Calculated properties

Q: What does BEEF-vdW on rescaled rev-vdW-DF2 geometries give for O_ad on NiSi(111) (mixed Ni/Si termination) (axes b < a < c, 1.3 O atoms/nm², most stable site) (remark: the same calculation in rev-vdW-DF2 missed its lab check on pure metals)?
A: The binding energy of O on the surface with respect to gaseous H2O − H2 (negative when exothermic) is -1.26 eV.

Task: estimate the r²SCAN+rVV10 result for the reaction P2(g) → P2* (adsorption of a growth species) on clean Si(001)-2×1, with its top layer of As (2.36 nm² cell) (remark: not checked against measurements).
Answer: energy of adsorption (negative when energetically favourable) -0.40 eV